CuIrMg₄ (I422, No. 97)
functional: HSE06
mean density of states in a window of roughly ±0.4 eV centred on EF: 0.210 states/eV per atom

Al₂In₃SbTe₆ (C2/m, No. 12)
functional: r2SCAN
mean density of states in a window of roughly ±0.4 eV centred on EF: 0.232 states/eV per atom
GH: 17.36 GPa
Hill Young's modulus EH: 44.57 GPa
max. Γ phonon freq. (computed cell): 226.2 cm⁻¹
ΔE_mix vs. R-3m InSbTe₂ and R-3m InAlTe₂: 11.94 meV/atom
Poisson's ratio (Hill): 0.284

In₄Al₂ZnMgSr₄ (P1, No. 1)
functional: vdW-DF3-opt2
mean density of states in a window of roughly ±0.4 eV centred on EF: 0.433 states/eV per atom

GeCSi₆ (Pm, No. 6)
functional: optPBE-vdW
mean density of states in a window of roughly ±0.4 eV centred on EF: 0.090 states/eV per atom
max. Γ phonon freq. (computed cell): 655.1 cm⁻¹
ΔE_mix vs. P2/m GeSi₃ and P2/m CSi₃: 13.81 meV/atom

Fe₂MgO₃ (C2/m, No. 12)
functional: optB88-vdW
remark: not the ground state
mean density of states in a window of roughly ±0.4 eV centred on EF: 0.566 states/eV per atom
maximum local spin moment: 3.373 μB

AlCu₂Sc₃ (P4/mmm, No. 123)
functional: r2SCAN+SOC
mean density of states in a window of roughly ±0.4 eV centred on EF: 0.627 states/eV per atom

Pt₄La₄SbAs₃ (Imm2, No. 44)
functional: PBEsol
mean density of states in a window of roughly ±0.4 eV centred on EF: 0.408 states/eV per atom

Al₃GaN₂As₂ (Cmm2, No. 35)
functional: BLYP
mean density of states in a window of roughly ±0.4 eV centred on EF: 0.156 states/eV per atom

FeCaC (P4/nmm, No. 129)
functional: PBEsol
mean density of states in a window of roughly ±0.4 eV centred on EF: 0.663 states/eV per atom

Ni₈CrV (P4/m, No. 83)
functional: OFR2
mean density of states in a window of roughly ±0.4 eV centred on EF: 1.338 states/eV per atom
ΔE_mix vs. I4/m VNi₄ and I4/m CrNi₄: -1.492 meV/atom

Sn₂Co (I4/mcm, No. 140)
functional: r2SCAN
mean density of states in a window of roughly ±0.4 eV centred on EF: 0.500 states/eV per atom
max. Γ phonon freq. (computed cell): 225.7 cm⁻¹

Mg3Pd6Ag2Au (C2/m), +1.6% biaxial strain in the (001) plane
functional: AM05
mean density of states in a window of roughly ±0.4 eV centred on EF: 0.404 states/eV per atom

Ni₃CoSi₈ (Pm-3m, No. 221), [110] axis strained uniaxially by -2.25%
functional: LDA
mean density of states in a window of roughly ±0.4 eV centred on EF: 0.171 states/eV per atom
strain energy per atom: 4.618 meV/atom
σ (uniaxial, tension positive): -5.186 GPa

Hg₃AgMg₂ (R-3m, No. 166)
functional: PBEsol+D3
mean density of states in a window of roughly ±0.4 eV centred on EF: 0.319 states/eV per atom

AgMg4Zn (Cmmm)
functional: PBEsol
mean density of states in a window of roughly ±0.4 eV centred on EF: 0.337 states/eV per atom
max. Γ phonon freq. (computed cell): 250.6 cm⁻¹

MoBiSr₄H₄ (Cmmm, No. 65)
functional: optB86b-vdW+SOC
mean density of states in a window of roughly ±0.4 eV centred on EF: 0.351 states/eV per atom
maximum local spin moment: 3.680 μB
largest orbital moment magnitude on any atom: 0.026 μB

InAlIr₆V₄ (I4/mmm, No. 139)
functional: AM05
mean density of states in a window of roughly ±0.4 eV centred on EF: 0.831 states/eV per atom

Rh₄TiZrHf₆ (I4mm, No. 107)
functional: HISS
mean density of states in a window of roughly ±0.4 eV centred on EF: 0.458 states/eV per atom

MoZrS₄ (Pmmn, No. 59), [100] axis strained uniaxially by +2.4%
functional: SCAN
mean density of states in a window of roughly ±0.4 eV centred on EF: 0.555 states/eV per atom

AgSe (C2/m, No. 12)
functional: LDA
remark: doubtful: it relaxed to a cell whose proportions differ from the given one's by over 8%
mean density of states in a window of roughly ±0.4 eV centred on EF: 0.493 states/eV per atom

LuLaSeS (Cm, No. 8)
functional: optB86b-vdW
mean density of states in a window of roughly ±0.4 eV centred on EF: 0.472 states/eV per atom

Ga₂AlZr₆N₃ (C2/m, No. 12)
functional: TM
mean density of states in a window of roughly ±0.4 eV centred on EF: 0.366 states/eV per atom

Hf2SnTe3H6 (Cm)
functional: HISS+SOC
mean density of states in a window of roughly ±0.4 eV centred on EF: 0.273 states/eV per atom

Ti4Rh3Au5 (C2/m)
functional: LDA
mean density of states in a window of roughly ±0.4 eV centred on EF: 1.000 states/eV per atom